Simulation summary

HSE06@PBE predicts that the (100) face of tetragonal lithium zinc thiophosphate (I4̄) (t_film = 5.7 Å) has an ionization potential of 7.08 eV. DFT (PBEsol) gives the (11-20) surface of Mg2SSe (P3m1) (10.4 Å film) an ionization potential of 6.31 eV. r²SCAN+D3(BJ)-ATM predicts that the (010) surface of BaZnF4 (Cmc21) (21.8 Å film) has an ionization potential of 7.56 eV. hybrid DFT (HSE06) predicts that a 2D sheet of monoclinic BiSb₃Se₃Te₃ (Cm) (2-layer) (remark: doubtful: the step to a band edge, which was taken from another method's bands, may not hold here) has an ionization potential of 4.91 eV. DFT (PBE) predicts that a (001) film of Sc2SnO5 (about 10 Å thick (on the ordered crystal's own axes), with Se for the outermost O) has an ionization potential of 5.40 eV. HSE06+D3(BJ) gives a 2D sheet of Sn₂GeSe₆ an ionization potential of 6.41 eV. DFT (PBEsol) predicts that the (010) surface of HfZrO4 (P21/c) (9.8 Å film) has an ionization potential of 7.66 eV. HSE06@PBE gives the (101̄0) face of trigonal KAgBr₂ (P3̄m1) (t_film = 7.3 Å) an ionization potential of 6.39 eV.